Simulation summary

crystal & space group & case & theory & theoretical electronic band gap [eV] & expt. \\
\hline
cubic zirconia & - & - & rVV10 & 3.26 & band gap 5.8 eV (cubic fluorite, indirect) \\
AsPO2F6 & P-1 & - & PBE0+SOC & 7.99 & - \\
BaNiO3 (barium nickelate) & No. 186 & - & HISS & 3.76 & - \\
LiF (lithium fluoride) & P6$_{3}$/mmc, #194 & - & HSEsol+SOC & 9.94 & LiF (NaCl structure, Fm-3m): band gap 13.6 eV \\
PbCaF$_{4}$ & P4/mmm, #123 & - & HSE & 5.81 & - \\
Mg$_{4}$LaY & F$\bar{4}$3m, #216 & -4.5% biaxial strain in the (110) plane & HSE & 0.00 & - \\
KHTe & P21/m & - & HSE & 3.38 & - \\
Al4P2AsSb & Pmm2 & at 0.5 GPa & GGA-PBEsol & 0.41 & - \\